1. Li3Nb2VO6 (Cmcm): r2SCAN meta-GGA formation energy -2.59 eV per atom
2. Mn₅Sc₃Ti₄O₁₆ (P1): r²SCAN+U formation energy -2.98 eV per atom
3. Na₂SrTeI₂ (Ibam): r²SCAN+rVV10 formation energy -1.64 eV per atom
4. HfNiGe (F4̄3m): r²SCAN+rVV10 formation energy -0.83 eV per atom
5. Cs3CuWS5 (P21/m): r²SCAN+rVV10 formation energy -1.08 eV per atom
6. In2SeS2 (P-3m1): r²SCAN+rVV10 formation energy -0.71 eV per atom
7. Cu₃MoO₄ (P1̄): r²SCAN+U formation energy -1.13 eV per atom
8. LiCd₅InS₇ (Pm): HSE06+D3 formation energy -0.80 eV per atom